Computed values

r2SCAN meta-GGA gives Sn diffusion in bulk bcc Mo (remark: this method missed its lab check) a relative energy of substitutional Sn, referenced to the most stable Sn state there of 0.00 eV and a relative energy of the substitutional Sn–vacancy pair on Mo sites, referenced to the most stable Sn state there of 2.40 eV.